{"compound": "amorphous Ta2O5 film surface with an areal OH density of 4.7/nm²", "system": "reaction O-H* + HfCl4 → O-HfCl3* + HCl at a full inhibitor layer of acetylacetone (enol) (bound by Hacac + OH* → C5H7O2* + H2O; 3.1 per nm²), less one molecule per cell,, cell footprint 1.27 nm², gas pressure set to 10 Pa", "method": "transition-state theory on rev-vdW-DF2//r2SCAN+rVV10", "remark": "not checked against measurements; from a constrained structure, not a true saddle; one patch of a glass that a learned potential made; the slab has a lower form; with estimated vibrations", "log10 of the net turnover frequency in s⁻¹ at 150 °C, neglecting competing reactions": 4.0, "log10 of the net turnover frequency in s⁻¹ at 250 °C, neglecting competing reactions": 4.1, "log10 of the net turnover frequency in s⁻¹ at 350 °C, neglecting competing reactions": 4.1}
{"compound": "low-density a-InGaZnO4 model with ρ = 4.75 g·cm⁻³", "system": "Zn atom (neighbours O at 1.92, 1.97 and 2.00 Å; H at 1.65 Å; nearest metal Zn at 2.78 Å; 1.65 Å from the defect) at an O vacancy holding two H (charge 0; as two H on metals; the missing O was bonded to 1 Ga and 2 Zn; nearest metals Ga at 1.8 Å, Zn at 2.0 Å, Zn at 2.8 Å, In at 2.9 Å and Ga at 3.7 Å)", "method": "r2SCAN ΔSCF", "remark": "not checked against measurements; a learned potential made the glass", "Zn 2p core-level shift (CLS) from the mean Zn binding energy in the pristine film [eV]": 0.17}
{"compound": "one Cl atom replacing one O atom in amorphous In-Ga-Zn oxide (In:Ga:Zn atomic ratio 1:4:1)", "system": "O site with Ga, Zn and In neighbors at 1.91, 1.92 and 2.44 Å in the pristine host, Fermi level at the CBM, relative to ½Cl2 and ½O2", "method": "HISS", "remark": "a learned potential made the glass; not checked against measurements; one site in one model; includes a lasting rearrangement of the glass", "formation energy in charge state -1 [eV]": 3.43}
{"compound": "Al(iPr-amd)I2 adsorbed on Al-terminated θ-CuAl2(001)", "system": "iPr-amd: N,N'-diisopropylacetamidinate", "method": "optB88-vdW//rev-vdW-DF2", "remark": "the same calculation in rev-vdW-DF2 missed its lab check; some starts fell apart, so it may be short-lived", "adsorption energy, with more negative values meaning stronger binding [eV]": -1.47, "formation energy w.r.t. Al(s) + CH4(g) + NH3(g) + HI(g) + H2(g) [eV]": 1.43}
{"compound": "180° ferroelectric domain wall lying in the (10-10) plane of wurtzite BN", "system": "IDB* boundary on {10-10}, -2% equibiaxial strain ⊥ c", "method": "r2SCAN+rVV10", "d_mean(B) inside a domain [Å]": 1.544, "average bond length of B at the domain wall [Å]": 1.539, "average B bond length in the activated state for wall propagation [Å]": 1.524}
{"compound": "gas-phase reaction SnMe2F2 → SnMeF2 + Me", "method": "r2SCAN-D4//PBE0-D3(BJ)", "enthalpy of bond dissociation at 298 K [kJ/mol]": 260.0}
{"compound": "hydroxylated (101) face of α-cristobalite (SiO2) bearing 4.9 Q³ silanols per nm²", "system": "etch step (*O)3SnF + HF(g) → (*O)2SnF2···*OH (HF adding across the Sn-O back bond; Sn in place of the reacting Si atom), A_cell = 1.63 nm²", "method": "HSE06-D3(BJ)//r2SCAN+rVV10", "calculated HOMO–LUMO gap of the thin slab before the step, including surface states [eV]": 6.20, "slab valence band maximum (VBM) including surface states, relative to vacuum, before reaction [eV]": -9.18, "lowest unoccupied level of the slab relative to the vacuum level before reaction [eV]": -2.97, "calculated HOMO–LUMO gap of the thin slab at the transition state, including surface states [eV]": 5.94, "calculated band gap of the thin slab with adsorbed products, including surface states [eV]": 6.09}
{"compound": "8-layer stack of H-MoTe2 in AbA BcB CaC AbA BcB CaC AbA BcB stacking", "system": "sites labeled bottom to top, uppercase for anions and lowercase for cations", "method": "DFT (LDA)", "remark": "not checked against measurements", "site-averaged electrostatic potential difference φ_8 − φ_7 (layers indexed bottom to top) [mV]": -79.8}
{"compound": "OH-containing amorphous SiO2 (OH/Si molar ratio 1/6, cell composition Si36O75H6)", "system": "one NH3 molecule, transition state at a single cell's bottleneck: centre to nearest atom of the empty glass 0.6 Å, shortest guest–glass separation H···O 2.01 Å", "method": "r2SCAN+rVV10", "remark": "the glass is a bond-switching model; what the saddle joins is unconfirmed; the barrier is only a lower bound for its path; a lower path may be missing", "net Bader charge on the molecule [e]": 0.04, "maximum bond length in the molecule [Å]": 1.025, "greatest distance moved by any atom of the glass [Å]": 2.10, "host strain energy [eV]": 2.17}
{"compound": "GaN", "space_group": "P63mc", "system": "wurtzite phase, under pure shear stress on the (11-22) plane in the [11-2-3] direction", "method": "DFT-r2SCAN", "ε_⊥ (normal to the slip plane) at shear strain γ = 21% [%]": 2.0, "ε_⊥ (normal to the slip plane) at shear strain γ = 23.2% [%]": 2.3, "ε_⊥ (normal to the slip plane) at shear strain γ = 24.5% [%]": 2.4, "ε_⊥ (normal to the slip plane) at shear strain γ = 26.2% [%]": 2.4, "ε_⊥ (normal to the slip plane) at shear strain γ = 28% [%]": 2.0}
{"compound": "the gas-phase dissociative ionization e⁻ + YMeCl2 → YMeCl + Cl⁺ + 2 e⁻", "method": "PBE0-D3(BJ)//ωB97X-D3(BJ)", "remark": "not checked against measurements", "thermodynamic threshold (T = 0 K) [eV]": 18.23}
{"compound": "the aqueous cleavage of the Ge-Si bond of Ge(SiH3)2F-SiH3 (a cluster model of SiGe) by OH⁻", "system": "3 further explicit waters, etchant at 1 mol/L, associative path", "method": "r2SCAN-D4/SMD//B3LYP-D4", "remark": "this method missed its lab check", "relative Gibbs energy of the post-reaction complex (25 °C, separated reactants as zero) [kJ/mol]": -14.1}
{"compound": "Ta in place of one Cu atom 1.8 Å below the Cu(100) surface", "method": "rev-vdW-DF2", "height of the tantalum atom over the uppermost atoms of the pristine surface [Å]": -1.63, "shift of Ta from its lattice site [Å]": 0.12, "shortest Ta–Cu distance [Å]": 2.58, "Bader effective charge of Ta [e]": 1.03, "maximal displacement magnitude among host atoms [Å]": 0.17}
{"compound": "an O vacancy near the interface of Si4O5N2 on Si(001)", "system": "0.3 Å into the amorphous Si4O5N2 from interface 1, total charge 0, reaction: Si-Si + HF → Si-F + H-Si", "method": "HISS", "remark": "one path at one site in one model; not checked against measurements", "E_TS relative to neutral site + HF(g) [eV]": 1.43, "final-state energy relative to the isolated neutral site and gas-phase HF [eV]": -1.66}
{"compound": "bare W(110) versus amorphous Si3N4 with 4.3 NH2 and 4.3 NH per nm²", "system": "initial uptake of tetrakis(dimethylamido)hafnium after the inhibitor 3-hexyne (100 Pa; a full layer wherever it stays), precursor at 10 Pa", "method": "transition-state theory on optB88-vdW//r2SCAN+rVV10 (no better than guessing on published processes)", "remark": "r2SCAN+rVV10 missed its lab check on sticking probabilities; first steps on ideal surfaces, not a film's selectivity; one patch of a glass that a learned potential made; the slab has a lower form; this approach missed its lab check on selectivity; uptake on W(110) is rough", "log10 of the relative uptake rate on W(110) versus Si3N4 at 150 °C": -19.8, "log10 of the relative uptake rate on W(110) versus Si3N4 at 250 °C": -16.4, "log10 of the relative uptake rate on W(110) versus Si3N4 at 350 °C": -13.8}
{"compound": "dissociation of gaseous GeF(OH)2 into GeF(OH) and OH", "method": "B2GP-PLYP-D3(BJ)//ωB97X-D3(BJ)", "remark": "not checked against measurements", "bond dissociation energy (BDE) at 0 K [eV]": 1.98}